Simulation summary

Calculations on atomic Ni adsorbed on Ni/Si-terminated NiSi(111) precovered with 10.4 O per nm² (1.16 nm² of surface per periodic cell) with rev-vdW-DF2 (remark: the surface itself rearranges; the layer rearranges into a lower form than its reference; an adsorbed atom has sunk below the surface; the layer has a lower arrangement that the search missed; the search may have missed a lower arrangement of the layer; may include a further rebuilding of the surface) yield a shortest Ni-Si distance (adsorbate Ni, surface Si) of 2.19 Å and a minimum Ni-Ni bond length between adsorbate and surface of 2.41 Å.